We ran DFT-r2SCAN on Sc2PdAl in Fm-3m and found that its mean Bader charge (Sc) is 1.50 e, its mean Bader charge (Pd) is -1.88 e and its mean Bader charge (Al) is -1.12 e. We ran DFT-r2SCAN on (NH4)3Al2(PO4)3 in C2/c and found that its mean Bader charge (N) is -1.20 e, its mean Bader charge (H) is 0.51 e, its mean Bader charge (Al) is 2.61 e, its mean Bader charge (P) is 3.90 e and its mean Bader charge (O) is -1.62 e. When antiperovskite Mn3SnN in Pm-3m is calculated with DFT-r2SCAN, the mean Bader charge (Mn) is 0.75 e, the mean Bader charge (Sn) is -0.59 e and the mean Bader charge (N) is -1.65 e. When LiSr2AtO6 in C2/m is calculated with DFT-r2SCAN, the mean Bader charge (Li) is 0.92 e, the mean Bader charge (Sr) is 1.65 e, the mean Bader charge (At) is 3.29 e and the mean Bader charge (O) is -1.25 e. When Ca2PtCu3Ge4 in P-4m2 is calculated with DFT-r2SCAN, the mean Bader charge (Ca) is 1.42 e, the mean Bader charge (Pt) is -1.08 e, the mean Bader charge (Cu) is -0.24 e and the mean Bader charge (Ge) is -0.26 e. We ran DFT-r2SCAN on La3HfP4 in Cmmm and found that its mean Bader charge (La) is 1.63 e, its mean Bader charge (Hf) is 1.93 e and its mean Bader charge (P) is -1.71 e. When CuNiTeO6 in P42nm is calculated with r²SCAN+U, the mean Bader charge (Cu) is 1.50 e, the mean Bader charge (Ni) is 1.55 e, the mean Bader charge (Te) is 3.40 e and the mean Bader charge (O) is -1.07 e. We ran DFT-r2SCAN on SrZn2In3 in C2/m and found that its mean Bader charge (Sr) is 1.37 e, its mean Bader charge (Zn) is -0.38 e and its mean Bader charge (In) is -0.20 e. When CuCo2Br6 in C2/c is calculated with r²SCAN+U+rVV10, the mean Bader charge (Cu) is 0.81 e, the mean Bader charge (Co) is 1.09 e and the mean Bader charge (Br) is -0.50 e. When Li2ZnAt4 in I-42m is calculated with r²SCAN+rVV10, the mean Bader charge (Li) is 0.88 e, the mean Bader charge (Zn) is 0.70 e and the mean Bader charge (At) is -0.62 e. We ran r²SCAN+rVV10 on C14H12ClNO in Pc and found that its mean Bader charge (C) is 0.11 e, its mean Bader charge (H) is 0.11 e, its mean Bader charge (O) is -1.21 e, its mean Bader charge (N) is -1.34 e and its mean Bader charge (Cl) is -0.27 e. When Y3CuS2 in Immm is calculated with DFT-r2SCAN, the mean Bader charge (Y) is 1.70 e, the mean Bader charge (Cu) is -1.82 e and the mean Bader charge (S) is -1.64 e. We ran r²SCAN+rVV10 on Cs2KInAs2 in Ibam and found that its mean Bader charge (Cs) is 0.70 e, its mean Bader charge (K) is 0.72 e, its mean Bader charge (In) is 0.64 e and its mean Bader charge (As) is -1.38 e. We ran DFT-r2SCAN on Y3Ru4Ga4 in I-43m and found that its mean Bader charge (Y) is 1.67 e, its mean Bader charge (Ru) is -0.94 e and its mean Bader charge (Ga) is -0.32 e. When Ca2Ag3AlGe4 in P-4m2 is calculated with DFT-r2SCAN, the mean Bader charge (Ca) is 1.44 e, the mean Bader charge (Ag) is -0.49 e, the mean Bader charge (Al) is 1.57 e and the mean Bader charge (Ge) is -0.74 e. When CrCo5 in Cm is calculated with DFT-r2SCAN, the mean Bader charge (Cr) is 0.61 e and the mean Bader charge (Co) is -0.12 e.